Calculated properties

CaAg2Zn in Cmcm / r2SCAN / unscreened Drude ħω_p 5.13 eV / smallest principal value of unscreened ħω_p 4.84 eV / lowest bulk plasmon energy 8.22 eV / −ε′/ε″ (633 nm) 1.8 / solar energy absorption of an opaque layer 21 % / T_lum (film thickness 10 nm) 40 %
orthorhombic Pt₉Na₃B₅ in Cmcm / r2SCAN / unscreened Drude ħω_p 2.59 eV / smallest principal value of unscreened ħω_p 1.94 eV / lowest bulk plasmon energy 21.48 eV / −ε′/ε″ (633 nm) 0.04 / solar energy absorption of an opaque layer 45 % / T_lum (film thickness 10 nm) 28 %
rhombohedral MgSc₂C in R3̄m / r2SCAN / unscreened Drude ħω_p 2.15 eV / smallest principal value of unscreened ħω_p 1.38 eV / lowest bulk plasmon energy 12.20 eV / solar energy absorption of an opaque layer 46 % / T_lum (film thickness 10 nm) 28 % / width of the photon-energy range with hyperbolic dispersion 0.00 eV
LaYSb in P4/nmm / r2SCAN+rVV10 / unscreened Drude ħω_p 2.57 eV / smallest principal value of unscreened ħω_p 1.50 eV / lowest bulk plasmon energy 13.41 eV / solar energy absorption of an opaque layer 57 % / T_lum (film thickness 10 nm) 40 % / width of the photon-energy range with hyperbolic dispersion 0.00 eV